DFT results

With r2SCAN+rVV10, we obtain for CaLaTe2 (R-3m) a width of the hyperbolic region of 0.00 eV and a mean ε2 over 800–2500 nm (interband only, no Drude term) of 3.0. Calculations on BaAg₂BiSb (P4/nmm, No. 129) with r2SCAN+rVV10 yield an elastic constant C11 of 79.3 GPa, an elastic constant C12 of 43.2 GPa, an elastic constant C13 of 44.0 GPa, an elastic constant C33 of 82.9 GPa, an elastic constant C44 of 24.8 GPa and an elastic constant C66 of 24.7 GPa. With r²SCAN, we obtain for ZnAl₂O₄ spinel (Fd-3m, No. 227) an elastic constant C11 of 306 GPa, an elastic constant C12 of 166 GPa and an elastic constant C44 of 149 GPa. Measurements on it find a C11 of 295 GPa (spinel, single crystal, 298 K, Brillouin scattering), a C12 of 163 GPa (spinel, single crystal, 298 K, Brillouin scattering) and a C44 of 139 GPa (spinel, single crystal, 298 K, Brillouin scattering). Calculations on In₂ThCl₆ (P2₁/c, No. 14) with HSE06 yield a calculated min. direct gap of 4.40 eV, a calculated SOC-corrected band gap of 4.24 eV and a calculated lowest direct energy gap with spin–orbit effects of 4.36 eV. Calculations on Pd5CuAu6 (Cmmm) with r²SCAN yield a cell volume per atom of 16 Å3/atom. With r²SCAN, we obtain for SnO(SeO₃) (Ima2, No. 46) a conduction-band effective mass of 0.70 m₀. Calculations on SrMg₄Al (Pmma, No. 51) with r²SCAN yield a B_0 of 34 GPa. With r²SCAN, we obtain for CaBi₃Ru₄O₁₄ (C2, No. 5) an oxygen 2p occupation number per atom of 4.9 and an O 2p-band center vs. E_F (occupied states) of -4.37 eV. With r²SCAN, we obtain for TmRhB4 (Pbam) (remark: 4f levels left out) a calculated electronic band gap of 0.0 eV. With r²SCAN, we obtain for Sm2Mn3Sb4S12 (P-1) a m*_DOS (electrons) of 0.86 m₀, an effective density of states in the conduction band at room temperature of 2e+19 cm^-3, an energy separation to the next conduction band of the same spin of 0.07 eV, an effective hole mass of 2.1 m₀, a density of states effective mass of holes of 2.5 m₀ and an effective density of states in the valence band at room temperature of 1e+20 cm^-3. Calculations on Ba₃Ta₂MoO₉ (P-3m1, No. 164) with r2SCAN+U yield a mean net atomic charge of Ba from Bader analysis of 1.57 e, a mean net atomic charge of Ta from Bader analysis of 2.80 e, a mean net atomic charge of Mo from Bader analysis of 1.91 e and a mean net atomic charge of O from Bader analysis of -1.36 e. Calculations on BaMg₂GaGe (I4mm, No. 107) with r²SCAN yield a maximum ρλ over the transport axes of 37.3 ×10⁻¹⁶ Ω m². With r2SCAN+rVV10, we obtain for Rb2NaCu2Br6 (C2/m) a cell volume per atom of 31 Å3/atom. With HSE06, we obtain for PdRh₂Te₄ (C2/m, No. 12) a calculated electronic band gap of 0.0 eV. Calculations on Pd7ZnAs2 (I4/mmm) with r²SCAN yield an ε′(633 nm) of -6.6 and an ε″(633 nm) of 17. Calculations on Y4SnGeTe2 (I-4m2) with r2SCAN+rVV10 yield an elastic constant C11 of 162 GPa, an elastic constant C12 of 16.3 GPa, an elastic constant C13 of 17.7 GPa, an elastic constant C33 of 139 GPa, an elastic constant C44 of 27.1 GPa and an elastic constant C66 of 28.5 GPa. With r²SCAN, we obtain for CaMg₂Zn₂In₂ (R-3m, No. 166) a heat of formation of -0.2 eV atom⁻¹. Calculations on Na₂TiCl₆ (R-3, No. 148) with r2SCAN + SOC yield a r²SCAN energy gap with spin-orbit interaction of 2.45 eV. Calculations on Sr₈Ag₂Ge (Cm, No. 8) with r²SCAN yield a main component V_zz of the EFG tensor at Ag of -6.73 ×10²¹ V/m², an EFG asymmetry (Ag) of 0.92, a main component V_zz of the EFG tensor at Ge of 2.93 ×10²¹ V/m², an EFG asymmetry (Ge) of 0.41, a Ge quadrupolar coupling constant C_Q (absolute value) of 13.9 MHz and a highest zero-field quadrupole resonance frequency of the Ge nuclei of 2.29 MHz. With r²SCAN, we obtain for SrAg₄As₂ (R-3m, No. 166) a ⟨V_Bader⟩(Sr) of 19.2 Å3, a ⟨V_Bader⟩(Ag) of 18.9 Å3 and a ⟨V_Bader⟩(As) of 26.0 Å3. With r2SCAN+U, we obtain for Ba₂FeScO₆ (Fm-3m, No. 225) an elastic constant C11 of 266 GPa, an elastic constant C12 of 92.4 GPa and an elastic constant C44 of 106 GPa. With r²SCAN, we obtain for CaSc2In9 (P4/mmm) a cell volume per atom of 24 Å3/atom. With r²SCAN, we obtain for Hf₃Ni₄As₄ (I-42m, No. 121) a calculated electronic band gap of 0.6 eV. Calculations on Ni₂BiAs (Pbcm, No. 57) with r²SCAN yield a cell volume per atom of 17 Å3/atom.